When dissociation of adsorbed CH3C(CH2)NC(CH3)NC(CH3)CH3 into adsorbed CH3C(CH2)NC(CH3)NC(CH2)CH3 and an adsorbed H atom on Ni-terminated δ-Ni2Si(100) (axes b < a < c) is calculated with RPBE//rev-vdW-DF2 (remark: not checked against measurements), the energy of reaction with all species adsorbed separately is -0.19 eV.

When a Zn atom (with a share of the trapped electrons; neighbours O at 2.07, 2.09 and 2.11 Å; nearest metal Zn at 2.79 Å; 1.62 Å from the defect) at an O vacancy (charge 0; the missing O was bonded to 1 In and 3 Zn; nearest metals Zn at 1.6 Å, In at 1.7 Å, Zn at 1.8 Å, Zn at 2.8 Å and Zn at 3.3 Å) in InGaZnO4 in the amorphous state is calculated with r2SCAN (remark: not checked against measurements; a learned potential made the glass; includes a lasting rearrangement of the glass; with the core hole its sign may differ), the initial-state contribution to the Zn 1s binding energy shift from the average over Zn atoms in the defect-free film is 1.08 eV and the initial-state contribution to the Zn 1s binding energy shift, referenced to the same atom with no defect present is 0.81 eV.

We ran RPBE-D3//r2SCAN+rVV10 on dicobalt hexacarbonyl tert-butylacetylene adsorbed on bare Si(100), with buckled dimers (p(2×2)) (coverage 0.42 per nm², intact) (remark: the same calculation in r2SCAN+rVV10 missed its lab check; partly dissociated, with a bond stretched by over 18%) and found that its E_slab+ads − E_slab − E_ads,free is -1.60 eV.

We ran RPBE//r2SCAN+rVV10 on the reaction GeH4(g) → GeH3* + H* (dissociative adsorption) at neighbouring atoms of two dimers in one row (bare Ge and bare Ge) on bare germanium (001) wafer surface, 2×1 reconstructed (2.56 nm² cell) (remark: not checked against measurements) and found that its adsorption energy of the reactant before it reacts (negative values mean binding) is 0.18 eV and its product energy referenced to the separated reactants is -0.77 eV.

We ran ωB97M-V//ωB97X-D3(BJ) on the gas-phase dissociation BF3(SMe2)⁺ (in loosely held pieces) → BF2(SMe2)⁺ + F (remark: not checked against measurements) and found that its dissociation energy at 0 K is 3.56 eV.

When the reaction Ru(EtCp)(dmpd) → C14H19Ru* + H* (by C-H scission; Ru(EtCp)(dmpd) = (2,4-dimethylpentadienyl)(ethylcyclopentadienyl)ruthenium) at a full inhibitor layer of acetylacetone (enol) (bound by Hacac → C5H7O2* + ½ H2; 2.5 per nm²), less one molecule per cell, on bare Ru(0001) slab (1.57 nm² cell, gas at 10 Pa) is calculated with transition-state theory on optB88-vdW//r2SCAN+rVV10 (remark: not checked against measurements; with estimated vibrations), the Arrhenius activation energy referenced to the adsorbed state at 250 °C is 0.54 eV, the lg(k/s⁻¹) for the reaction starting from the adsorbed state, 250 °C is 8.8, the log10 kr (reverse reaction, kr in s⁻¹) at 250 °C is 6.4 and the log10 of the reaction probability per surface collision at 250 °C is -0.2.

We ran ωB97M-V//r2SCAN+rVV10 on the reaction H(g) + H* → H2(g) (abstraction by a radical) at a surface Al atom on H-covered AlN(0001) surface (H on three top atoms in four, 1.00 nm² cell) (remark: not checked against measurements) and found that its reaction energy ΔE, separated reactants → separated products is -0.68 eV, its E_rxn with the gaseous product still adsorbed, relative to the separated reactants is -1.11 eV and its energy cost of desorbing the gaseous product from the surface is 0.43 eV.

We ran PBEsol + a Boltzmann size-effect model on tetragonal CaZn2Al2 in No. 139 (averaged over orientations, single crystal with fully diffuse surfaces) (remark: not checked against measurements; its bulk resistivity comes from a calculation that missed its lab check) and found that its square-wire resistivity at 295 K and 5 nm linewidth is 31.2 μΩ-cm, its square-wire resistivity at 295 K and 10 nm linewidth is 19.7 μΩ-cm, its square-wire resistivity at 295 K and 20 nm linewidth is 13.8 μΩ-cm and its square-wire resistivity at 295 K and 50 nm linewidth is 10.4 μΩ-cm.